Simulation summary

## K2CrHCl4 in P4/mmm
r2SCAN+U results
maximum atomic magnetic moment μ_max: 2.42 μB
μ0M: 0.00 T
energy gain of the FM state over the most stable alternative spin configuration: -26 meV per magnetic atom

## GdRhBiH2 in P6_3/mmc, #194
r2SCAN results
bulk modulus B: 100 GPa

## TaIrSn in F-43m
r2SCAN+rVV10 results
magnetic moment per atom: 0.0 μ_B/atom

## LaSbTe in Pnma, #62
r2SCAN results
V/N: 32 A^3/atom

## YFe4Co8 in I4/mmm
r2SCAN results
V/N: 12 A^3/atom

## RuVCl6 in C2, #5
r2SCAN+U+rVV10 results
V/N: 22 A^3/atom

## EuIrZn2 in Cmcm
r2SCAN+U results
valence energy difference E(3+) − E(2+): 0.42 eV per ion
volumetric shrinkage −ΔV/V on valence change from 2+ to 3+: 10.1 %

## CsBi2CuS4 in P-3m1, #164
r2SCAN+rVV10 results
theoretical density: 5.42 g/cm^3
formation energy ΔEcp relative to the most competing phases: 85 meV/atom
E_coh: 3.38 eV per atom

## Lu3O4Cl in Cmcm, #63
HSE06 results
calculated Eg (direct): 5.56 eV

## CsHgCl3 in P4/mmm, #123
HSE06 results
formation energy per atom: -1.3 eV per atom

## NiSi(OH)6 in R3
r2SCAN+U+rVV10 results
V/N: 7 A^3/atom

## Li7Fe2N3 in P6/mmm, #191
r2SCAN results
formation energy per atom: -0.4 eV per atom

## V2ReO6Cl2 in P-3m1, #164
r2SCAN+rVV10 results
magnetic moment per atom: 0.0 μ_B/atom

## Tl2CdGeSe4 in I-42m
DD-r2SCANH with spin-orbit coupling results
calculated band gap: 1.2 eV
experimental value: band gap 1.71 eV (tetragonal)

## PbBi2O4Br2 in Cmce, #64
r2SCAN+rVV10 results
V/N: 21 A^3/atom

## SrCrU2N5 in Immm, #71
r2SCAN results
maximum atomic magnetic moment μ_max: 1.87 μB
μ0M: 0.00 T
energy gain of the FM state over the most stable alternative spin configuration: -36 meV per magnetic atom

## KSnP in P3m1, #156
HSEsol results
calculated Eg (direct): 1.56 eV
theoretical density: 3.62 g/cm^3
formation energy ΔEcp relative to the most competing phases: 13 meV/atom

## VCo6Be16 in Fd-3m, #227
r2SCAN results
theoretical density: 4.36 g/cm^3
formation energy ΔEcp relative to the most competing phases: 253 meV/atom
E_coh: 4.06 eV per atom
electronic density of states at the Fermi level N(EF): 0.41 per eV per atom

## KAgNi2F6 in Pmn2_1, #31
r2SCAN+U fit to orders results
spin-wave bandwidth from exchange constants fitted to magnetic orderings: 59 meV
Weiss constant from a fit to ordered spin states: -243 K
magnon velocity from energy mapping: 20.6 km s⁻¹
T_N^MF (total-energy mapping): 230 K

## TiZn in P4/mmm, #123
r2SCAN+rVV10 results
theoretical density: 6.20 g/cm^3
formation energy ΔEcp relative to the most competing phases: -21 meV/atom
E_coh: 3.56 eV per atom
electronic density of states at the Fermi level N(EF): 0.47 per eV per atom

## Co4ZnAl3 in Im-3m, #229, compare: mixture
PBE results
DFT-PBE atomic volume: 11.65 A^3/atom
PBE formation energy: -0.443 eV per atom

## PbSbF9 in C2/c, #15
HSE06 results
calculated band gap: 4.4 eV

## Y2Co2Ni15 in P6_3/mmc, #194
r2SCAN results
formation energy per atom: -0.2 eV per atom

## Ca2(BH4)3H in Pm, #6
PBE results
V/N: 10 A^3/atom